Calculations on gaseous CrO2(SiCl3)Cl with ωB97X-D3(BJ) (remark: a species has a lower, rearranged form) yield an electric dipole magnitude of 0.92 D.
Calculations on gaseous Sc(thd)3 (from the C2/c crystal, 4 f.u. per primitive cell, disorder replaced by an ordered model) with rev-vdW-DF2 yield a magnitude of the molecular dipole of 1.42 D, a smallest harmonic vibrational wavenumber ν̃_min of 12 1/cm and a mean Sc–O bond distance of 2.093 Å.
Calculations on gaseous Ga2(C5H9O2)2(C4H9)4 (C5H9O2 has SMILES [O-]CC1CCCO1, C4H9 has SMILES [CH2-]C(C)C) (from the crystal with space group P-1, 1 formula unit per primitive cell, hypothetical packing copied from the Al analogue) with rev-vdW-DF2 yield a magnitude of the molecular dipole of 0.00 D, a smallest harmonic vibrational wavenumber ν̃_min of 16 1/cm, a mean Ga–O bond distance of 2.235 Å and a mean Ga–C bond distance of 1.985 Å.
Calculations on gaseous MnEt(CO)5 (name: pentacarbonyl(ethyl)manganese) with ωB97M-V without VV10//ωB97X-D3(BJ) yield a permanent dipole moment (PDM) of 0.15 D.
With ωB97X-D3(BJ), we obtain for gaseous SiCl2(OCH3)2 an electric dipole magnitude of 0.12 D.
With ωB97X-D3(BJ), we obtain for gaseous Pt(CH3O)2F4 an electric dipole magnitude of 5.56 D.
With ωB97X-D3(BJ), we obtain for gaseous NbBrCl4 an electric dipole magnitude of 0.22 D.
Calculations on gaseous Hf(OSiH2OSiH2OSiH2(cyclo[CHCHCHCHCH]))CpCl2 with ωB97X-D3(BJ) yield an electric dipole magnitude of 3.41 D.
With ωB97X-D3(BJ), we obtain for gaseous TaH2(PH2)Cp2 an electric dipole magnitude of 5.14 D.
Calculations on gaseous Mo(vtms)(CO)5 (name: pentacarbonyl(vinyltrimethylsilane)molybdenum) with ωB97M-V without VV10//ωB97X-D3(BJ) yield a permanent dipole moment (PDM) of 2.88 D.
Calculations on gaseous WO2(CH3CH(CH3)O)Cl with ωB97X-D3(BJ) yield an electric dipole magnitude of 4.50 D.
Calculations on gaseous Mo(N(CH3)2)Cp(CO)3 with ωB97X-D3(BJ) yield an electric dipole magnitude of 2.89 D.
With ωB97M-V without VV10//ωB97X-D3(BJ), we obtain for gaseous PtCl2(tmeda) (name: dichloro(tetramethylethylenediamine)platinum) a permanent dipole moment (PDM) of 11.37 D.
Calculations on gaseous SiF2(CH3)2 with ωB97X-D3(BJ) yield an electric dipole magnitude of 2.43 D.
Calculations on gaseous Ru(N(CH3)2)(Me-amd)(CO)2 (Me-amd: N,N'-dimethylacetamidinate) with ωB97X-V yield an electric dipole magnitude of 3.07 D.
With ωB97X-D3(BJ), we obtain for gaseous Ti(CH3CH2O)I3 an electric dipole magnitude of 3.87 D.
With ωB97X-D3(BJ), we obtain for gaseous Ru(SiH2Cl)Cl3 an electric dipole magnitude of 0.51 D.
Calculations on gaseous RuH(SiCl3)(PhEt) (PhEt: ethylbenzene) with ωB97X-D3(BJ) yield an electric dipole magnitude of 5.35 D.